Computed values

When a sheet of WSe2 is calculated with PBEsol, the hole mass (harmonic mean over directions) is 0.433 m_e.
We ran GFN1-xTB (tight binding) on InGaAl2P4 [P3m1] (P3m1 order with 30% unlike pairs) and found that its volume is 23 Å³/atom.
We ran PBE+U on K2Mn3Si5O14 [#2] and found that its magnetic moment is 0.2 μB/atom.
When ordered CdS0.25Se0.25Te0.5 [#6] is calculated with Stillinger-Weber (force field) (remark: without LO-TO splitting), the highest zone-center phonon is 339 cm-1.
We ran r2SCAN on Pb3CdSe4 [C2/m] (-1.5% biaxial strain in the (100) plane) and found that its lattice constant a is 14.39 Å, its lattice constant b is 4.217 Å, its lattice constant c is 7.336 Å, its density is 7.946 g/cm³, its mean distance to the nearest neighbour is 2.939 Å and its shortest distance from Se to its first shell of neighbours is 2.875 Å.
We ran WC on ordered CsCd0.5Hg0.5F3 [#225] and found that its formation energy is -2.2 eV/atom.
When PbSi2Ge3 [P3m1] is calculated with PET-OMat-S (machine-learned potential), the volume is 25 Å³/atom.
When TiSnS4 [P3m1] (at 0.5 GPa) is calculated with MACE-MPA-0+D3(BJ) (machine-learned potential), the volume is 20 Å³/atom.
We ran LAK on Mn3FeGe4 [#146] and found that its density of states within about 0.2 eV of the Fermi level is 0.486 states/eV per atom, its spin polarisation near the Fermi level is -1.62 % and its largest spin moment on one atom is 2.885 μB.
When ZrGe2S2O4 [#1] is calculated with PBE+U, the hole mass (harmonic mean over directions) is 1.797 m_e.
When ordered Zn0.75Cd0.25 [#139] is calculated with r2SCAN, the density of states within about 0.2 eV of the Fermi level is 0.313 states/eV per atom and the mean Fermi velocity is 14.05 10⁵ m/s.
When Pb2Bi2O5 [#14] is calculated with PBEsol, the formation energy is -1.1 eV/atom.
We ran GW (G0W0 from PBE) on strontium hafnium sulfide [#156] and found that its calculated smallest direct gap is 2.692 eV.
We ran r2SCAN on ZrVSi2 [#31] (+5.4% shear deformation between [001] and [010]) and found that its density of states within about 0.2 eV of the Fermi level is 0.576 states/eV per atom.
When a freestanding sheet of tungsten disulfide (ε = +4.5% along the shortest lattice translation, zero transverse strain) is calculated with LDA, the electron affinity is 4.5 eV.
When tantalum nitride [#109] (-2% isotropic strain within the (001) plane) is calculated with GLLB-SC, the electron effective mass is 0.45 m_e.
When bismuth antimonide [#123] (P4/mmm symmetry prior to optimization) is calculated with PBEsol+D3(BJ) (remark: doubtful), the mean Fermi velocity is 12.90 10⁵ m/s.
When W2AuAl5 [#123] (under 15 GPa) is calculated with EAM (force field), the volume is 15 Å³/atom.
When WTiS3Se [#156] (fixed WSnS3Se cell) is calculated with PBE, the calculated band gap is 0.0 eV.
When a freestanding sheet of Sb4Ga2Se6Te3 (+4% in-plane biaxial strain) is calculated with PBEsol (remark: doubtful), the electron affinity is 4.5 eV.
We ran vdW-DF2 on anatase (titanium dioxide) and found that its electron effective mass is 0.62 m_e. Measurements on TiO2 (I41/amd) find an electron mass of 1 m_e (anatase, single crystal).
We ran PBE on In7P5As2 [R3m] and found that its volume is 28 Å³/atom.
When Ta3WC2 [#156] is calculated with PBE, the calculated band gap is 0.0 eV.
We ran PBE on a sheet of SnSb2Te4 (-0.8% biaxial strain in its plane) and found that its lowest optical phonon at the zone centre (negative if imaginary) is 30.59 cm⁻¹.
When a freestanding sheet of molybdenum disulfide (uniaxial strain of +0.8% in the sheet plane, transverse to the shortest primitive vector) is calculated with GFN1-xTB (tight binding), the energy relative to the unstrained cell is 0.483 meV/atom and the uniaxial stress, positive in tension is 0.614 N/m.
We ran PBEsol on CaMg2Bi2 [#164] and found that its calculated smallest direct gap is 0.507 eV.
We ran Stillinger-Weber (force field) on ordered CdS0.5Se0.5 [#156] (+3% isotropic strain within the (11-20) plane) and found that its lowest optical phonon at the zone centre (negative if imaginary) is 81.65 cm⁻¹.
We ran PBEsol on hafnium oxide [#152] (+3% shear deformation between [11-20] and [1-100]) and found that its energy relative to the unstrained cell is 1.074 meV/atom and its shear stress is 0.469 GPa.
When CuGaSi [P4/nmm] is calculated with LDA, the formation energy is 0.1 eV/atom.
When ordered Hf0.5Zr0.5N [#166] (-1.5% isotropic strain within the (0001) plane) is calculated with PBEsol, the calculated band gap is 0.0 eV.
When ordered Sc0.75Al0.25N [#166] (-1.5% strain along the [11-20] axis, no transverse cell relaxation) is calculated with LDA, the energy relative to the unstrained cell is 3.350 meV/atom and the uniaxial stress, positive in tension is -7.167 GPa.
When half-Heusler YNiBi [F-43m] is calculated with GW (G0W0 from PBE), the calculated smallest direct gap is 1.091 eV.